Computed values

With rev-vdW-DF2, we obtain for the band of the skeletal bend at CH bonded to two C and Hf (mixed with the bend of CH bonded to two C and Hf; skeletal bend at Hf bonded to six C and two O; the highest in wavenumber of 3 such; one mode per cell) at the reacting site after the step O-H* + Hf(MeCp)2Me(OMe) → O-Hf(MeCp)Me(OMe)* + MeCpH on hydroxylated α-cristobalite SiO2(101) (single silanols, 4.9 OH/nm²) (1.6 nm² cell) (remark: not checked against measurements; the product may have lower forms) a per-cell infrared absorption intensity for light polarized normal to the surface of 1.4 km/mol.